Calculated properties

potassium strontium tin telluride K2SrSnTe4 in I-42m | r2SCAN+rVV10 | electron mass m* in the basal (ab) plane: 0.43 m_e | electron m* (∥ c): 0.38 m_e
K3Ac3NpS8 in R-3m | r2SCAN+rVV10 | electron mass m* in the basal (ab) plane: 3.8 m_e
CsGeBr2F in Cm | r2SCAN+rVV10 | me* along a: 0.30 m_e | effective electron mass in the b direction: 0.33 m_e | electron effective mass perpendicular to the ab plane: 6.3 m_e
sodium lanthanum neptunium telluride Na3La2NpTe6 in C2/m | r2SCAN+rVV10 | effective electron mass in the b direction: 0.53 m_e | electron effective mass at 18° from the a axis: 0.55 m_e | electron effective mass at 18° from the normal to the ab plane: 0.61 m_e
LiSH (lithium hydrosulfide) in Pmc2_1 | r²SCAN | electron m* (∥ c): 0.38 m_e | effective electron mass in the b direction: 0.62 m_e | me* along a: 0.86 m_e
YbO(OH) (ytterbium oxyhydroxide) in P2_1/m | r²SCAN | me* along a: 11 m_e | effective electron mass in the b direction: 28 m_e
C34H26 in P-1 | r2SCAN+rVV10 | me* at 15° from b: 1.5 m_e | electron effective mass at 20° from the normal to the ab plane: 5.0 m_e | electron effective mass at 24° from the a axis: 33 m_e
C12H16Cu2N8 in Fdd2 | r2SCAN+rVV10 | me* along a: 4.0 m_e | electron m* (∥ c): 7.0 m_e | effective electron mass in the b direction: 36 m_e